Ba2CaUO6(001) (space group P21/c, #14), terminated by O over 2 Ba and, on the other side, terminated by 2 O over CaU
functional: r2SCAN
mean surface energy γ: 0.92 J/m²
energy of filled surface states above the top of the valence band: 0.46 eV
depth of empty surface states below the conduction band minimum: 0.23 eV
tensile surface stress averaged over both faces and all in-plane directions: 1.1 N/m

Y10IrAl3(0001) (space group P63/mmc, #194), terminated by Y over 3 Y and, on the other side, terminated by 3 Y over Y3IrAl3
functional: r2SCAN
mean surface energy γ: 1.23 J/m²
tensile surface stress averaged over both faces and all in-plane directions: 0.9 N/m

A15 vanadium-gallium(100) (space group Pm-3n, #223), terminated by V over V2Ga and, on the other side, terminated by V2Ga over V
functional: r2SCAN
mean surface energy γ: 2.30 J/m²
tensile surface stress averaged over both faces and all in-plane directions: 1.9 N/m

MnNb3Se6(10-10) (space group P6322, #182), terminated by Nb2Se4 over MnNb2Se4 and, on the other side, terminated by MnNb2Se4 over MnNb2Se4
functional: r2SCAN
mean surface energy γ: 1.14 J/m²
tensile surface stress averaged over both faces and all in-plane directions: -0.1 N/m

(O2)PdF5(011) (space group P1, #1), terminated by F over F and O2PdF
functional: r2SCAN+rVV10
remark: The work function lies outside the usual range, so it may be wrong
mean surface energy γ: 0.17 J/m²
tensile surface stress averaged over both faces and all in-plane directions: -0.1 N/m

MgZn2Te3(010) (space group Cc, #9), terminated by ZnTe over ZnTe and, on the other side, terminated by MgZnTe2 over MgZnTe2
functional: r2SCAN+rVV10
mean surface energy γ: 0.44 J/m²
tensile surface stress averaged over both faces and all in-plane directions: 0.3 N/m

L21 Ni2MnIn(111), terminated by Mn over Ni and, on the other side, terminated by Ni over In
functional: r2SCAN
mean surface energy γ: 1.74 J/m²
tensile surface stress averaged over both faces and all in-plane directions: 0.8 N/m

Ni7B3(0001) (space group P63mc, #186), terminated by 3 B over 3 Ni and, on the other side, terminated by 4 Ni over 3 Ni
functional: r2SCAN
mean surface energy γ: 2.48 J/m²
tensile surface stress averaged over both faces and all in-plane directions: 1.3 N/m

Li3Au (space group Fm-3m), (111) surface, ending in Li over Li and Au and, on the other side, ending in Li over Au
functional: r2SCAN
mean surface energy γ: 0.64 J/m²
tensile surface stress averaged over both faces and all in-plane directions: 0.6 N/m

MgZnSe2 (space group P3m1), (10-12) surface, ending in half a plane of Mg over Se
functional: r2SCAN+rVV10
mean surface energy γ: 0.72 J/m²
energy of filled surface states above the top of the valence band: 0.53 eV
tensile surface stress averaged over both faces and all in-plane directions: 0.4 N/m

Y3Au2In(100) (space group P4/mmm, #123), terminated by Au2In over 3 Y and, on the other side, terminated by 3 Y over Au2In
functional: r2SCAN
mean surface energy γ: 1.34 J/m²
tensile surface stress averaged over both faces and all in-plane directions: 0.7 N/m

BaSrNi4Ge2(10-10) (space group P-6m2, #187), terminated by half a layer of Ge over BaNi2 and, on the other side, terminated by half a layer of Ge over SrNi2
functional: r2SCAN
mean surface energy γ: 1.28 J/m²
tensile surface stress averaged over both faces and all in-plane directions: 0.6 N/m

La2Pd2In(110) (space group P4/mbm, #127), terminated by half a layer of Pd over La and, on the other side, terminated by half a layer of Pd over La2Pd2
functional: r2SCAN
mean surface energy γ: 1.09 J/m²
tensile surface stress averaged over both faces and all in-plane directions: 0.8 N/m

antiperovskite MgCo3C(100), terminated by Co2C over MgCo and, on the other side, terminated by MgCo over Co2C
functional: r2SCAN
mean surface energy γ: 2.07 J/m²
tensile surface stress averaged over both faces and all in-plane directions: 2.7 N/m

CaCu2O4(211) (space group I41/a, #88), terminated by Cu over O and, on the other side, terminated by O over CaO
functional: r2SCAN
mean surface energy γ: 1.42 J/m²
tensile surface stress averaged over both faces and all in-plane directions: 1.0 N/m

antiperovskite Mn3SnN (space group Pm-3m), (111) surface, ending in Mn3Sn over N and, on the other side, ending in N over Mn3Sn
functional: r2SCAN
mean surface energy γ: 1.13 J/m²
tensile surface stress averaged over both faces and all in-plane directions: 1.0 N/m